First-principles data

Crystal; Symmetry; System; Method; Remark; Result
4H-silicon carbide; -; H_{i}-N_{C} complex, 4H polytype, charge +1, spin 1/2, on the quasi-cubic site of C, about Cs symmetry, nucleus: Si with 4 C at 1.88 to 1.89 Å, 3.99 Å from the atom with the most spin; DD-PBE0 on HSE06 geometries; "this charge is never the stable one; the isotropic part lacks core polarization"; "A_iso(²⁹Si) -23.9 MHz; ²⁹Si dipolar hyperfine coupling T (A∥ = a_iso + 2T) -2.65 MHz"
surface reaction CH3OH* + O* ⟶ CH3O* + OH* on the W(110) slab; -; -; rev-vdW-DF2; not checked against measurements; reaction energy with each species adsorbed separately -0.19 eV
monoclinic hafnia; -; Au_{i}, charge +1, atom: O with 1 Au at 2.07 Å and 3 Hf at 2.15 to 2.22 Å, 2.1 Å from the defect; PBEsol ΔSCF on r2SCAN geometries; such values missed their lab check; "oxygen 1s core-electron binding energy minus its value at the same site in the defect-free lattice 0.74 eV; O 1s core-level binding energy shift relative to the average over O sites in the perfect crystal 0.51 eV"
IGZO; P2/m; Si_{Ga}-Li_{Zn} complex, with its cations ordered, in its lowest form at each charge; r²SCAN; not checked against measurements; "minimum principal component of the elastic dipole tensor for q = 0 (positive = expansive) -9.1 eV; intermediate eigenvalue of the elastic dipole tensor in charge state 0 (positive for lattice expansion) -5.7 eV; highest principal component of the elastic dipole tensor, P_max (charge state 0, positive for expansion of the host) -2.9 eV"